Simulation summary

reduced-density amorphous InGaZnO4 (ρ = 5.53 g cm⁻³), In atom (neighbours O at 2.09, 2.15, 2.18, 2.20, 2.25 and 2.26 Å; nearest metal Ga at 2.79 Å; 4.91 Å from the defect) at an O vacancy holding one H (charge 0; as H on metal; the missing O was bonded to 2 In and 1 Zn; nearest metals In at 1.9 Å, In at 2.3 Å, Zn at 2.4 Å, In at 3.2 Å and Zn at 3.3 Å) by LAK on r²SCAN geometries (remark: not checked against measurements; a learned potential made the glass; the isotropic part lacks core polarization; this form is never the stable one in HSE06) -> isotropic ¹¹⁵In hyperfine coupling 64.3 MHz, principal ¹¹⁵In hyperfine value (smallest in size) 63.1 MHz, principal ¹¹⁵In hyperfine value (middle in size) 63.8 MHz, principal ¹¹⁵In hyperfine value (largest in size) 66.0 MHz